Simulation summary

compound  space group  system  theory  remark  enthalpy of formation [eV per atom]
NbSe2IBr  P-1  sheet, 1 layer  r2SCAN-L  doubtful: it includes the strain energy of another functional's geometry  -0.83
hexagonal ZrTiB$_{4}$  P6/mmm  -  DFT-r2SCAN  -  -1.08
triclinic Pd$_{4}$AlGaS$_{6}$  P1  -  WC  doubtful: it includes the strain energy of another functional's geometry  -0.51
orthorhombic SrCa$_{3}$Rh$_{2}$Ag$_{2}$N$_{2}$  Fmmm  -  DFT-HSE06  -  -0.50
monoclinic Ru$_{2}$O$_{5}$  C2/m  -  BEEF-vdW  -  -0.85
cubic Mn$_{4}$Ir$_{3}$PtSn$_{4}$  P-43m  -  optB88-vdW  not the ground state; doubtful: it includes the strain energy of another functional's geometry  -0.10
tetragonal CaPd$_{2}$InGa  P4/nmm  -  WC  doubtful: it includes the strain energy of another functional's geometry  -0.70
orthorhombic Sc$_{6}$PtCu$_{5}$  Cmmm  -  PET-OMat-S (machine-learned potential)  -  -0.45